Calculated properties

At the LAK on r2SCAN geometries level, an In atom (bonded to 6 O; 3.81 Å from the defect) at an O vacancy (charge +2; the missing O was bonded to 2 In and 2 Zn; nearest metals Zn at 2.3 Å, In at 2.3 Å, In at 2.4 Å, Zn at 2.9 Å and Zn at 3.2 Å) in amorphous In-Ga-Zn oxide (In:Ga:Zn = 1:1:2) (remark: such values missed their lab check, which had only other elements; a learned potential made the glass; includes a lasting rearrangement of the glass; the sign means little, as η is near 1) shows a QCC C_Q for In-115 of 147 MHz. At the HSE06 on r2SCAN geometries level, an In atom (bonded to 5 O; 2.89 Å from the defect) at interstitial H (charge -1; as H on metal; nearest metals Ga at 1.6 Å, In at 2.9 Å, In at 3.1 Å, Zn at 3.2 Å and In at 3.3 Å) in amorphous indium gallium zinc oxide with an atomic ratio of In:Ga:Zn = 10:1:1 (remark: such values missed their lab check, which had only other elements; a learned potential made the glass; the structure isn't a minimum in HSE06; usually not the lowest form at this charge) shows a QCC C_Q for In-115 of 303 MHz.